GeOsSe(110) surface in Pmn21, No. 31 by r2SCAN+rVV10 => ionization energy 5.0 eV
PbNd2S4(100) surface in I-42d, No. 122 by r2SCAN (remark: 4f levels left out) => ionization energy 5.0 eV
Ni2MnCl6(0001) surface in P-3m1, No. 164 by r2SCAN+U+rVV10 => ionization energy 7.1 eV
NbTe3Br(010) surface in C2/c, No. 15 by r2SCAN+rVV10 => ionization energy 4.8 eV
AgGaSnSiP4(100) surface in I-4, No. 82 by r2SCAN => ionization energy 5.2 eV
InGaAlBiSb2(11-20) surface in P3m1, No. 156 by r2SCAN => ionization energy 4.7 eV
Li3MgGeP3(100) surface in C2221, No. 20 by r2SCAN => ionization energy 5.6 eV
ZnN2O2F4(011) surface in P21/c, No. 14 by r2SCAN+rVV10 => ionization energy 6.3 eV
chalcopyrite AgInS2 in I-42d, (110) surface by r2SCAN+rVV10 => ionization energy 6.1 eV
rock-salt PbPo(100) surface by r2SCAN+rVV10 => ionization energy 4.6 eV
Fr2GeO3(010) surface in Cmce, No. 64 by PBEsol => ionization energy 3.4 eV
PtSbAs(100) surface in P213, No. 198 by r2SCAN+rVV10 => ionization energy 5.0 eV
NaCuS(11-20) surface in R3m, No. 160 by r2SCAN+rVV10 => ionization energy 2.7 eV
KFeOS(010) surface in Cmcm, No. 63 by r2SCAN => ionization energy 5.5 eV
SnGeO4(100) surface in Cmmm, No. 65 by r2SCAN => ionization energy 7.6 eV
SrCl2F4(110) surface in Fddd, No. 70 by r2SCAN => ionization energy 7.6 eV